Calculations on the etch step *HfCl + HCl(g) → *HfCl-Cl + H (on 1 O), where Cl is shared with Hf (HCl splitting its H-Cl bond; once the site has reacted with 1 HCl) on clean monoclinic HfO2(-111) surface (cell area 1.31 nm²) with ωB97M-V//r2SCAN+rVV10 (remark: not checked against measurements) yield an E_ads of the reactant prior to reaction (more negative = stronger binding) of -0.66 eV.
With TASK on r2SCAN geometries, we obtain for cubic BN (F-43m) with S on 1.56% of the N sites (1.3×10²¹ cm⁻³) (periodic array of neutral dopants, at the undoped r2SCAN lattice, no spin-orbit coupling) (remark: not checked against measurements) a number of conduction electrons per impurity atom of 1.
Calculations on the reaction Si-H* + Sb(NMe2)3 → Si-Sb(NMe2)2* + HNMe2 (ligand exchange on a hydrogen-ended surface) on H-terminated Si(100)-(2×1) with one H per dimer atom (surface supercell of 1.18 nm²) with rev-vdW-DF2//r2SCAN+rVV10 (remark: not checked against measurements) yield an adsorption energy before reaction, E(adsorbed) − E(separated) of -0.57 eV, a reaction energy from separated reactants to separated products of -0.69 eV and a reaction energy ΔE, separated reactants → adsorbed products (before desorption) of -0.58 eV.
With ωB97M-V/SMD//B3LYP-D4, we obtain for HF2⁻-induced splitting of Zr(OH)3-OZr(OH)3 (ZrO2 model cluster) at its Zr–O bond under aqueous conditions (6 extra explicit H2O, [etchant] = 1 M, incoming ligand coordinates to the metal first) (remark: this method missed its lab check; includes the metal's uptake of water; the metal may hold too few waters; forms with a further bridge, which can be much lower, were left out) a relative electronic energy of the product complex (separated reactants set to zero) of -217.2 kJ/mol.
With rev-vdW-DF2, we obtain for the band of the rock of CH3 bonded to Al (the higher in wavenumber of 2 such; one mode per cell) at the reacting site after the step AlMe2(OiPr) → AlMe(OiPr)* + Me* on pristine Ru(0001) slab (simulation cell of 1.0 nm²) (remark: not checked against measurements; the product may have lower forms) an IR intensity per cell with the field normal to the surface of 15 km/mol.
With RPBE-D3//r2SCAN+rVV10, we obtain for B2H6 adsorbed on bare wurtzite ZnO(10-10) (coverage 0.75 per nm², intact) (remark: not checked against measurements; at best metastable, as a reacted form is lower in r2SCAN+rVV10) an adsorption energy E_ads (negative = exothermic) of -0.71 eV.
Calculations on GaMe3 adsorbed on fluorinated bixbyite Y2O3(111), with 9.3 F per nm² (molecular adsorbate, areal density 0.52 nm⁻²) with r2SCAN+rVV10 (remark: one of several forms of this termination) yield a shortest bond length between an C atom of the adsorbate and an Y atom of the surface of 2.89 Å, a shortest bond length between an Ga atom of the adsorbate and an O atom of the surface of 1.99 Å and a largest Ga-C bond length change upon adsorption of 0.068 Å.
Calculations on gaseous InMeCl (name: chloro(methyl)indium) with binary-encounter-Bethe (BEB) theory on G0W0 levels//ωB97X-D3(BJ) (remark: not checked against measurements) yield an electron energy at the ionization cross section maximum of 69 eV.
Calculations on Ga on Al's site next to S on N's site in wurtzite AlN (space group P63mc) (charge 0, spin 1/2, about Cs symmetry, nucleus: Ga with 3 N at 1.96 to 1.97 Å, 1 S at 2.36 Å and 1 Al at 2.63 Å, part of the defect and with the most spin) with r2SCAN on HSE06 geometries (remark: the isotropic part lacks core polarization; in a test radical the isotropic part was over 25% off the all-electron value) yield an isotropic hyperfine parameter a(⁶⁹Ga) of 1406 MHz and a ⁶⁹Ga anisotropic hyperfine parameter b (A∥ = a + 2b) of 78.1 MHz.
With DFT-r2SCAN, we obtain for an O atom (neighbours Zn at 1.89 Å (which has 3 O), Zn at 1.96 Å (4 O), Zn at 2.00 Å (4 O), Zn at 2.05 Å (4 O); 3.11 Å from the defect) at an O vacancy (charge 0; the missing O was bonded to 2 In and 2 Zn; nearest metals In at 1.5 Å, Zn at 1.9 Å, Zn at 2.4 Å, In at 2.5 Å and Zn at 2.9 Å) in a-InZnO (In:Zn = 1:2) (remark: not checked against measurements; a learned potential made the glass; includes a lasting rearrangement of the glass; with the core hole its sign may differ) an initial-state O 1s core-level binding energy shift relative to the O average in the defect-free film of 0.05 eV and a change in the atom's initial-state O 1s binding energy on introducing the defect of 0.34 eV.
With binary-encounter-Bethe (BEB) theory on Hartree-Fock orbitals with an ωB97M-V threshold, we obtain for gaseous Nb(O)Et3 (name: triethyloxoniobium) (remark: not checked against measurements) a total electron ionization cross section at 10 eV of 0.294 Å², a total electron ionization cross section at 12 eV of 1.20 Å², a total electron ionization cross section at 15 eV of 3.06 Å², a total electron ionization cross section at 20 eV of 7.98 Å², a total electron ionization cross section at 30 eV of 15.2 Å² and a total electron ionization cross section at 50 eV of 21.3 Å².
Calculations on an O atom (bonded to 3 Al at 1.78 to 1.83 Å; 5.3 Å into the amorphous Al2O3 from the interface) in a stack of amorphous Al2O3 film on amorphous InGaZnO4 with HSE06 ΔSCF (remark: atoms' shifts narrowly missed their lab check; one small model of the interface) yield an O 1s XPS peak shift towards higher binding energy from the average position inside the amorphous Al2O3 of 0.07 eV.
With RPBE//rev-vdW-DF2, we obtain for CH3CH2CHC(ads) → CH3CHCHC(ads) + H(ads) on the Ir(100) surface (remark: not checked against measurements) a reaction energy relative to isolated adsorbed species, without coadsorbate interactions of -0.12 eV.
With PBEsol on HSE06 geometries, we obtain for In on Ga's site next to Li on Ga's site in wurtzite GaN (space group P63mc) (charge -1, spin 1/2, about Cs symmetry, nucleus: In with 4 N at 2.08 to 2.13 Å, part of the defect, 5.05 Å from the atom with the most spin) (remark: the isotropic part lacks core polarization) an A_iso(¹¹⁵In) of -18.6 MHz and a b(¹¹⁵In) (A∥ = a + 2b) of 6.65 MHz.
With DD-PBE0 on HSE06 geometries, we obtain for Sn on C's site next to a vacancy of C in C (space group Fd-3m) (charge +1, spin 1/2, about C2h symmetry, nucleus: C with 4 C at 1.52 to 1.55 Å, 2.41 Å from the atom with the most spin, mean of 4 alike) an A_iso(¹³C) of 8.76 MHz, a ¹³C anisotropic hyperfine parameter b (A∥ = a + 2b) of 2.45 MHz and a Voronoi spin population of the atom of 0.016 electrons.
Calculations on vanadium on the Ti site in anatase (TiO2) (total magnetic moment 1 μB for q = +2 and 0 μB for q = +1) with DFT-HSE06 (remark: the same atoms are lower as another defect; from an extrapolated curve; such values missed their lab check) yield a Franck–Condon energy EFC in final charge state +2, from the ground-state geometry of initial charge state +1 of 1.17 eV and a mean number of phonons emitted (Huang–Rhys factor) on relaxing in charge state +2 from the charge +1 geometry of 27.